Simulation summary

Formula & Symmetry & measured & Method & Theoretical VBM–CBM gap [eV] \\
\hline
B2O3 & R-3c & B2O3 (amorphous): optical gap 7.2 eV (UV absorption edge) & HSE06 & 6.64 \\
tetragonal UNiSb$_{2}$ & P4/nmm & - & r2SCAN & 0.00 \\
rhombohedral NaPtO$_{3}$ & R$\bar{3}$ & - & HSE06 & 0.00 \\
tetragonal GdCu$_{2}$ScO$_{2}$Se$_{2}$ & P4mm & - & HSE06 & 2.11 \\
HgTcF6 & C2/m & - & HSE06 & 3.35 \\
monoclinic Mn$_{3}$O$_{5}$F & C2/m & - & HSE06 & 0.00 \\
rhombohedral Sn$_{3}$W(PO$_{4}$)$_{6}$ & R3 & - & HSE06 & 4.21 \\
monoclinic Ag$_{2}$Hg$_{2}$Te$_{3}$O$_{12}$ & P2$_{1}$/c & - & HSE06 & 1.60 \\
triclinic dinitrogen tetroxide & P$\bar{1}$ & - & HSE06 & 4.01 \\
tetragonal Zr$_{8}$CoNi$_{2}$ & I4/mmm & - & r2SCAN & 0.00 \\
triclinic YPSe$_{2}$S$_{2}$ & P$\bar{1}$ & - & HSE06 & 2.21 \\
orthorhombic KNiNpS$_{3}$ & Cmcm & - & HSE06 & 1.82 \\
rhombohedral Mg$_{3}$Rh$_{3}$Sb & R$\bar{3}$m & - & HSE06 & 0.00 \\
orthorhombic Sc$_{4}$Ga$_{3}$Si & Pmm2 & - & r2SCAN & 0.00 \\
orthorhombic PbCoBr$_{4}$ & Cmcm & - & r2SCAN+U+rVV10 & 2.52 \\
TlAgBaF6 & P312 & - & HSE06 & 3.29 \\
rhombohedral CsScS$_{2}$ & R$\bar{3}$m & - & HSE06 & 2.58 \\
tetragonal ZrZnSb$_{2}$ & P4/mmm & - & r2SCAN & 0.00 \\
hexagonal Gd$_{3}$OsAl$_{3}$Ge$_{2}$ & P$\bar{6}$2m & - & r2SCAN & 0.00 \\
rhombohedral Na$_{4}$HgP$_{2}$ & R$\bar{3}$m & - & HSE06 & 1.58 \\
hexagonal NiPt & P$\bar{6}$m2 & Pt0.5Ni0.5 (alloy, disordered fcc, Fm-3m): band gap 0 eV (a metal, no gap) & HSE06 & 0.00 \\
orthorhombic GdAsO & Imm2 & - & HSE06 & 0.00 \\
triclinic AgTiPS$_{5}$ & P$\bar{1}$ & - & HSE06 & 1.64 \\
CrSnSe3 & R-3 & - & HSE06 & 0.90 \\